## NbAu4 (101) surface (space group I4/mmm, tetragonal), t_film = 8.6 Å
r2SCAN+SOC results
remark: doubtful: it includes the strain energy of another functional's geometry
surface energy: 1.5 J/m^2

## InMnGaF6 (11-20) surface (space group P312, trigonal), t_film = 10.9 Å
HISS results
remark: doubtful: it includes the strain energy of another functional's geometry
surface energy: 0.3 J/m^2